When the reaction SiH3Cl* → SiH3* + Cl* on Si-terminated C54-TiSi2(111) precovered with 3.9 (Cp) per nm² (1.82 nm² cell) is calculated with rev-vdW-DF2 (remark: this method missed its lab check on clean surfaces' barriers; the layer has a lower arrangement that the search missed; the surface itself rearranges; DFT didn't follow the whole path; the clean surface's value is doubtful; the clean surface's cell may differ in width; it binds differently on the clean surface), the transition-state destabilization relative to the clean surface, both energies referenced to the gas (positive = less stable) is 0.79 eV. When the reaction NH* + O* → OH* + N* on Si-terminated CoSi2(111) precovered with 9.9 N per nm² (simulation cell of 1.12 nm² in the surface plane) is calculated with RPBE//rev-vdW-DF2 (remark: the surface itself rearranges; the program warned about an electronic state; the layer rearranges into a higher form than its reference, and a lower one may exist; may include a further rebuilding of the surface), the transition-state destabilization relative to the clean surface, both energies referenced to the gas (positive = less stable) is -1.96 eV. When the step MoO₂Br₂* + Al* → MoO₂Br* + AlBr* on Mo(110) with a preadsorbed Al coverage of 14.3 nm⁻² (simulation cell of 1.12 nm² in the surface plane) is calculated with r²SCAN+rVV10//rev-vdW-DF2 (remark: the same calculation in rev-vdW-DF2 missed its lab check on clean surfaces' barriers), the transition-state destabilization relative to the clean surface, both energies referenced to the gas (positive = less stable) is 1.64 eV. When the reaction HCOOH* → HCOO* + H* on Ir(111) precovered with 1.9 acac per nm² (1.61 nm² cell, acac: acetylacetonate) is calculated with optB88-vdW//rev-vdW-DF2 (remark: the same calculation in rev-vdW-DF2 missed its lab check on clean surfaces' barriers; the clean surface's cell may differ in width), the transition-state destabilization relative to the clean surface, both energies referenced to the gas (positive = less stable) is -0.09 eV. We ran optB88-vdW//rev-vdW-DF2 on the dissociation of adsorbed (CH₃)₂NNH₂ into CH₃N(CH₂)NH₂* and H* on Ru(0001) bearing 1.3 hexafluoroacetylacetonate per nm² (1.59 nm² cell, hfac: hexafluoroacetylacetonate) (remark: the same calculation in rev-vdW-DF2 missed its lab check on clean surfaces' barriers; the clean surface's cell may differ in width) and found that its transition-state destabilization relative to the clean surface, both energies referenced to the gas (positive = less stable) is -0.70 eV. When AlCl₃* → AlCl₂* + Cl* on Br-precovered Al/Sc-terminated Al₃Sc(111) (7.7 Br/nm²) (simulation cell of 1.16 nm² in the surface plane) is calculated with rev-vdW-DF2 (remark: this method missed its lab check on clean surfaces' barriers; the saddle has no imaginary mode on a rigid slab; it binds differently on the clean surface), the transition-state destabilization relative to the clean surface, both energies referenced to the gas (positive = less stable) is 2.29 eV. We ran rev-vdW-DF2 on the reaction Rh(acac)(cod)* → Rh(acac)* + cod* on Rh(211) precovered with 5.6 Al per nm² (1.78 nm² cell, acac: acetylacetonate, cod: 1,5-cyclooctadiene) (remark: this method missed its lab check on clean surfaces' barriers; the clean surface was searched harder than the layer) and found that its transition-state destabilization relative to the clean surface, both energies referenced to the gas (positive = less stable) is 0.63 eV. We ran r²SCAN+rVV10//rev-vdW-DF2 on the W(CH₃)₆* → W(CH₂)(CH₃)₅* + H* step on Si-terminated t-WSi₂(112) at a CH₃ precoverage of 4.8 nm⁻² (simulation cell of 1.24 nm² in the surface plane) (remark: the same calculation in rev-vdW-DF2 missed its lab check on clean surfaces' barriers; a lower path, on which other bonds change too, may exist; the clean surface's value is doubtful) and found that its transition-state destabilization relative to the clean surface, both energies referenced to the gas (positive = less stable) is 1.93 eV. We ran RPBE//rev-vdW-DF2 on the reaction Ni(acac)2* → Ni(acac)* + acac* on Al/Ni-terminated NiAl(110) precovered with 7.3 CH3 per nm² (1.64 nm² cell, acac: acetylacetonate) (remark: the layer rearranges into a higher form than its reference, and a lower one may exist; getting through the layer probably has a higher barrier; DFT didn't follow the whole path; it binds differently on the clean surface; the clean surface's value is doubtful) and found that its transition-state destabilization relative to the clean surface, both energies referenced to the gas (positive = less stable) is 2.08 eV. We ran rev-vdW-DF2 on SiH₂I₂* dissociation into SiHI₂* and H* on Si-terminated Mo₃Si(110) with 17.0 preadsorbed O atoms per nm² (simulation cell of 1.35 nm² in the surface plane) (remark: this method missed its lab check on clean surfaces' barriers; the layer has a lower arrangement that the search missed; the barrier may be too high, as the path starts above the reactants' lowest state; the saddle has no imaginary mode on a rigid slab; the surface itself rearranges; counts from the reactant's rearranged layer; the top may be too high, as its layer is in a higher form than the reactant's; the search may have missed a lower arrangement of the layer; may include a further rebuilding of the surface; the saddle is mainly another motion than the bond's breaking; it binds differently on the clean surface) and found that its transition-state destabilization relative to the clean surface, both energies referenced to the gas (positive = less stable) is 1.83 eV. When the reaction Ni(Cp)* → Ni* + (Cp)* on Ni/Si-terminated NiSi(111) precovered with 10.4 O per nm² (simulation cell of 1.16 nm² in the surface plane) is calculated with optB88-vdW//rev-vdW-DF2 (remark: the same calculation in rev-vdW-DF2 missed its lab check on clean surfaces' barriers; the layer has a lower arrangement that the search missed; the saddle has no imaginary mode on a rigid slab; the surface itself rearranges; counts from the reactant's rearranged layer; the top may be too high, as its layer is in a higher form than the reactant's; the search may have missed a lower arrangement of the layer; may include a further rebuilding of the surface), the transition-state destabilization relative to the clean surface, both energies referenced to the gas (positive = less stable) is -0.19 eV. When the reaction CH3* → CH2* + H* on Al-terminated Al3Ti(110) precovered with 8.6 CH3 per nm² (simulation cell of 1.4 nm² in the surface plane) is calculated with RPBE//rev-vdW-DF2 (remark: the layer has a lower arrangement that the search missed; the surface itself rearranges; the layer rearranges into a lower form than its reference; the layer is metastable; only an estimate, as no saddle converged), the transition-state destabilization relative to the clean surface, both energies referenced to the gas (positive = less stable) is 1.27 eV. When the elementary step SiH₃N(CH₃)₂* → N(CH₃)₂* + SiH₃* on CoSi(100) (Co/Si termination) precovered with 1.3 N,N'-diisopropylacetamidinate per nm² (1.56 nm² cell, iPr-amd: N,N'-diisopropylacetamidinate) is calculated with optB88-vdW//rev-vdW-DF2 (remark: the same calculation in rev-vdW-DF2 missed its lab check on clean surfaces' barriers; the program warned about an electronic state; only an estimate, as no saddle converged; the clean surface's cell may differ in width), the transition-state destabilization relative to the clean surface, both energies referenced to the gas (positive = less stable) is 0.94 eV. We ran r²SCAN+rVV10//rev-vdW-DF2 on the Si₃H₈* → SiH₃SiHSiH₃* + H* elementary reaction on Si-terminated PtSi ((011) facet, axes b < a < c) with an F precoverage of 5.1 per nm² (simulation cell of 1.58 nm² in the surface plane) (remark: the same calculation in rev-vdW-DF2 missed its lab check on clean surfaces' barriers; it binds differently on the clean surface) and found that its transition-state destabilization relative to the clean surface, both energies referenced to the gas (positive = less stable) is 0.21 eV. We ran rev-vdW-DF2 on the reaction HI* → H* + I* on Al-terminated γ-TiAl(110) precovered with 7.3 I per nm² (simulation cell of 1.37 nm² in the surface plane) (remark: this method missed its lab check on clean surfaces' barriers; the layer has a lower arrangement that the search missed; the surface itself rearranges; counts from the reactant's rearranged layer; the search may have missed a lower arrangement of the layer; may include a further rebuilding of the surface; the clean surface's value is doubtful) and found that its transition-state destabilization relative to the clean surface, both energies referenced to the gas (positive = less stable) is 0.36 eV.